Simulation summary

the transition state of the gas-phase protolysis Ta(NH2)3Cl2 + NH3 → Ta(NH2)4Cl + HCl (singlet path) was studied in ωB97X-D3(BJ), where its breaking Ta–Cl bond length equals 3.63 Å, its Mayer bond order of the breaking Ta–Cl bond equals 0.13, its breaking H–N bond length equals 1.54 Å, its Mayer bond order of the breaking H–N bond equals 0.23, its forming Ta–N bond length equals 2.08 Å and its Mayer bond order of the developing tantalum–nitrogen bond equals 0.90.